Calculated properties

Compound  Symmetry  System  Method  Remark  Result
MeOH adsorbed on α-cristobalite SiO2(101) with 4.9 Si-H per nm²  -  coverage 0.61 per nm², intact  HSE06-D3//r2SCAN+rVV10  not checked against measurements  adsorption energy (negative if bound) -0.30 eV
Ta(CO)₃* decomposition to Ta(CO)₂* and CO* over the N-terminated (101̄1) facet of epsilon-TaN  -  -  optB88-vdW//rev-vdW-DF2  the same calculation in rev-vdW-DF2 missed its lab check  energy barrier for the surface reaction from the adsorbed initial state 0.36 eV
individual Ag adatom on Ir(111) at +1.5% (tensile) in-plane biaxial strain  -  -  r2SCAN+rVV10  this method missed its lab check on metal adatoms; the program warned about an electronic state  atomic adsorption energy with respect to the isolated atom (negative means binding) -3.008 eV
cleavage of the Si–C bond in Si(OH)₃-CH₂Si(OH)₃ (model cluster for SiC or SiCO) by aqueous HF₂⁻  -  3 further explicit waters, etchant at 1 mol/L, associative path  ωB97M-V/C-PCM//B3LYP-D4  this method missed its lab check  Gibbs energy change ΔG for forming the prereaction complex from the separated reactants at 25 °C 3.8 kJ mol⁻¹; Gibbs energy of activation Δ‡G for TS1 measured from the isolated reactants (formation of the Si-F bond, 25 °C) 53.9 kJ mol⁻¹; ΔG(separated reactants → intermediate adduct) at 25 °C 30.5 kJ mol⁻¹; Gibbs free energy change ΔG on going from the separated reactants to the second TS (Si–C scission and hydrogen transfer) at 25 °C 139.1 kJ mol⁻¹; G(product complex) − G(separated reactants) at 25 °C -97.4 kJ mol⁻¹
a-In–Ga–Zn–O with cation ratio In:Ga:Zn = 1:3:6  -  Zn atom (bonded to 4 O; to 5 O without the defect; 2.68 Å from the defect) at an O vacancy holding two H (charge 0; as two H on metals; the missing O was bonded to 1 Ga and 3 Zn; nearest metals Ga at 1.6 Å, Zn at 2.1 Å, Zn at 2.2 Å, Zn at 2.7 Å and Zn at 3.4 Å)  DFT (r2SCAN)  not checked against measurements; a learned potential made the glass; with the core hole its sign may differ  Zn 1s BE shift (initial state only) vs. mean Zn BE of the defect-free film 0.13 eV; change in the atom's initial-state Zn 1s binding energy on introducing the defect 0.23 eV
Hf1 O4 Zr1  No. 7  yttrium-tungsten pair (Y_Hf–W_Hf), polar orthorhombic phase, Hf and Zr in alternate (001) planes, charge 0, spin 1/2, about C1 symmetry, nucleus: O with 1 W at 1.89 Å, 1 Zr at 2.21 Å and 1 Y at 2.35 Å, 1.89 Å from the atom with the most spin  PBEsol on HSE06 geometries  -  ¹⁷O A_iso 1.49 MHz; ¹⁷O anisotropic HFCC A_aniso (A∥ = A_iso + 2A_aniso) -10.4 MHz; ¹⁷O quadrupole coupling constant 3.29 MHz; net spin within the atom's Voronoi cell 0.074 electrons
thermal ALD CoSi₂ (substrate: CoSi₂(110), termination: Co/Si, pulse order: Co(iPr-dad)2, Si₂H₆)  -  doses: 10 Pa for 2 s then 100 Pa for 10 s, with 5 s purges, iPr-dad: 1,4-diisopropyl-1,4-diazabutadiene  a mean-field microkinetic model on RPBE//rev-vdW-DF2 (worse than guessing on published processes)  this model missed its lab check; the model has no sink for the precursor's carbon, so any that stays limits growth; no growth of CoSi2; that may be false, as this functional puts deposition too far uphill  net Co growth per cycle at 200 °C 0.00 atoms/nm²; net Si growth per cycle at 200 °C 0.00 atoms/nm²; net Co growth per cycle at 300 °C 0.00 atoms/nm²; net Si growth per cycle at 300 °C 0.00 atoms/nm²; net Co growth per cycle at 400 °C 0.00 atoms/nm²; net Si growth per cycle at 400 °C 0.00 atoms/nm²
Ru(acac)2(CO)₂* → Ru(acac)(CO)₂* + acac* (acac = acetylacetonate) on Ru(101̄5) with a preadsorbed B layer of 10.6 per nm²  -  1.69 nm² cell, acac: acetylacetonate  RPBE//rev-vdW-DF2  the barrier may be too high, as the path starts above the reactants' lowest state; the surface itself rearranges; the search may have missed a lower arrangement of the layer; the clean surface was searched harder than the layer; DFT didn't follow the whole path; it binds differently on the clean surface; the clean surface's value is doubtful  change in apparent activation energy relative to the clean surface, both measured from the gas phase 0.65 eV
the reaction SiH3CH3* → SiH2CH3* + H* on Si-terminated TaSi2(10-12) precovered with 17.7 Ta per nm²  -  1.53 nm² cell  harmonic transition-state theory on r2SCAN+rVV10//rev-vdW-DF2  the same calculation in rev-vdW-DF2 missed its lab check on clean surfaces' barriers; it may split as it lands; the layer has a lower arrangement that the search missed; further bonds break past the saddle  200 °C forward rate constant, log10(k/s⁻¹) 9.7; 300 °C forward rate constant, log10(k/s⁻¹) 10.3; 400 °C forward rate constant, log10(k/s⁻¹) 10.7
reduced-density amorphous InGaZnO₄ (ρ = 5.53 g cm⁻³)  -  Zn atom (bonded to 4 O; 3.98 Å from the defect) (the lower in coupling of 2 such) at an O vacancy holding one H (charge -1; as H on metal; the missing O was bonded to 1 Ga and 2 Zn; nearest metals Zn at 1.2 Å, Zn at 1.8 Å, Ga at 1.9 Å, Zn at 3.3 Å and Ga at 3.8 Å)  HSE06 on r2SCAN geometries  such values missed their lab check; a learned potential made the glass; it may ionize in a larger cell; metals trap two of the electrons, and in HSE06 such forms are almost never as stable as charge +1  QCC C_Q for Zn-67 -22.3 MHz
amorphous In-Ga mixed oxide with a molar In-to-Ga ratio of 1:5  -  O atom (bonded to 3 Ga; 2.96 Å from the defect) at interstitial H (charge -1; as H on metal; nearest metals Ga at 1.6 Å, In at 2.3 Å, Ga at 3.0 Å, In at 3.1 Å and Ga at 3.2 Å)  HSE06 on r2SCAN geometries  such values missed their lab check; a learned potential made the glass; usually not the lowest form at this charge  ¹⁷O QCC (C_Q) 5.50 MHz
a-SiO₂/a-InGaZnO₄ stack (model 2)  -  O atom (bonded to 2 Ga at 1.83 to 1.85 Å and 1 Zn at 2.11 Å; 2.6 Å from the defect's centre; 3.2 Å into the amorphous InGaZnO4 from the interface) at an O vacancy with 2 N in place of 2 O beside it (charge +6; 4.0 Å into the amorphous InGaZnO4 from the interface) in a stack  r2SCAN ΔSCF on HSE06 geometries  atoms' shifts narrowly missed their lab check; one small model of the interface; includes a wider rearrangement of the stack; an unsure alignment; atoms move off their sites; the defect has rebonded away from its first site  O 1s BE shift (reference: mean peak position inside the amorphous InGaZnO₄, defect absent) 1.53 eV
short-circuited Pt(001)/KNbO₃(001)/Pt(001) capacitor with a tetragonal P4mm film  -  16 cation planes thick, ending in NbO2 below and KO above, fcc Pt strained to fit the film, abrupt single-domain model, polarized toward the top interface  LDA on r2SCAN+rVV10 geometries  not checked against measurements; a band edge is near the Fermi level in r2SCAN+rVV10, so carriers may spill into the film  E_z in the film (+z along the out-of-plane polarization) -0.2 MV/cm
ZnO (space group P6_3mc) doped with 5.9×10²⁰ cm⁻³ of As replacing 1.39% of the Zn atoms  -  periodic array of neutral dopants, at the undoped r2SCAN lattice, site symmetry m, no spin-orbit coupling  DFT (r2SCAN)  the same calculation in HSE06 missed its lab check; another form is close in energy, and other methods may prefer it  Burstein–Moss shift of the undoped host at the same electron concentration in the rigid-band approximation 0.956 eV; electron effective mass from the plasma frequency (undoped host, rigid bands, same n) 0.395 m₀; unscreened plasma frequency ħω_p (rigid-band model of the undoped host, same electron density) 1.43 eV
BN  F-43m  interstitial Pd  r2SCAN with HSE06 band edges  a lower state may be missing  most positive thermodynamically stable charge state 3 e; lower limit of the stable charge states -2 e
amorphous In-Zn mixed oxide with a molar In-to-Zn ratio of 2:1  -  In atom (bonded to 5 O; 3.92 Å from the defect) at an O vacancy (charge 0; the missing O was bonded to 4 In; nearest metals In at 2.0 Å, In at 2.0 Å, In at 2.5 Å, In at 2.6 Å and In at 3.3 Å)  HSE06 on r2SCAN geometries  such values missed their lab check, which had only other elements; a learned potential made the glass; it may ionize in a larger cell; includes a lasting rearrangement of the glass  ¹¹⁵In quadrupolar coupling constant C_Q -247 MHz
N vacancy close to the SiO₂/Al₀.₂₅Ga₀.₇₅N interface for the two polar orientations of Al₀.₂₅Ga₀.₇₅N  -  0.7 Å into the Al0.25Ga0.75N from interface 2, the N face, (000-1), of Al0.25Ga0.75N against SiO2, total charge +1, reaction: among the atoms of the N vacancy + H2, a step that breaks Al-H, Ga-H, Ga-H and Si-H and forms Al-H, Ga-H, Ga-H and Si-H  hybrid DFT (HSE06)  one path at one site in one model; not checked against measurements  reaction energy 0.00 eV
wurtzite AlN  No. 186  lithium-boron pair (Li_Al–B_Al), charge -1, spin 1/2, about C1 symmetry, nucleus: N with 1 B at 1.60 Å and 2 Al at 1.95 to 1.96 Å, with the most spin  DD-PBE0 on HSE06 geometries  -  isotropic hyperfine parameter A_iso of ¹⁴N 26.8 MHz; dipolar hyperfine coupling T of ¹⁴N (A∥ = A_iso + 2T) 36.8 MHz; C_Q(¹⁴N) 4.81 MHz; net spin within the atom's Voronoi cell 0.779 electrons
bare Si(001)-(2×1) surface, biaxial strain +3.0%  -  neutral Sb atom on Si's site, 2.51 nm² cell  HSE06-D3(BJ)//r2SCAN+rVV10  r2SCAN+rVV10 missed its lab check; a bare dimer is flat rather than buckled in some state; a structure isn't fully relaxed; its electronic state is in doubt; on this stretched face a flat dimer may be lower; the reference has a trapped carrier, so it depends on that one's depth  E_seg(9→1), top layer, negative = favourable -1.33 eV; ΔE_seg (L9 → L3, sub-dimer-row site), <0 favourable 0.00 eV
the aqueous cleavage of the Ge-O bond of Ge(OH)F2-OSiH3 (a cluster model of SiGe's oxide) by acid hydrolysis with H3O⁺  -  3 further explicit waters, etchant at 1 mol/L, associative path  LC-ωPBE-D3(BJ)/SMD//B3LYP-D4  this method missed its lab check; probably too high, as the hydronium must stay beside the bond  ΔG(separated reactants → adduct IM3) at 25 °C 35.3 kJ mol⁻¹; relative Gibbs energy of TS4 (Ge-O bond breaking, 25 °C, separated reactants set to zero) 55.9 kJ mol⁻¹; G(product complex) − G(separated reactants) at 25 °C 41.8 kJ mol⁻¹
gaseous ZnMe(hmds)  -  name: (bis(trimethylsilyl)amido)(methyl)zinc  G0W0@ωB97X-D3(BJ)//ωB97X-D3(BJ)  not checked against measurements  ionisation energy of occupied level 8, counted from the highest, degenerate levels grouped 13.5 eV; ionisation energy of occupied level 9, counted from the highest, degenerate levels grouped 13.6 eV; ionisation energy of occupied level 10, counted from the highest, degenerate levels grouped 13.8 eV; ionisation energy of occupied level 11, counted from the highest, degenerate levels grouped 14.0 eV; ionisation energy of occupied level 12, counted from the highest, degenerate levels grouped 14.2 eV; ionisation energy of occupied level 13, counted from the highest, degenerate levels grouped 14.5 eV
Al1 Sc1  No. 221  vacancy-mediated silicon diffusion, on Al's site, paired with a vacancy of Al  RPBE on r2SCAN geometries  not checked against measurements; the whole cell distorts, so it may depend on the cell's size; an upper bound; activation energies built on it missed their lab check  activation energy for migration in three dimensions 2.46 eV; highest saddle-point energy for solute jumps, relative to the most stable solute–vacancy pair 2.02 eV
wurtzite GaN with Zn on 8.33% of the cation sites and Hf on 8.33% of the cation sites  -  (0001) film at +2% biaxial strain, one quasi-random Ga40Zn4Hf4N48 cell, single domain  DFT (LDA)  the same calculation in r2SCAN+rVV10 missed its lab check  d33,f (clamped film, out-of-plane) 5.23 pm/V
Ta diffusion along the Σ5(310)[001] symmetric tilt GB in bcc Mo  -  -  DFT (r2SCAN)  this method missed its lab check; may depend on the cell's width  Ta interstitial/interstitialcy migration energy, [001] direction 1.17 eV; Ta interstitial/interstitialcy migration energy, [13̄0] direction 2.07 eV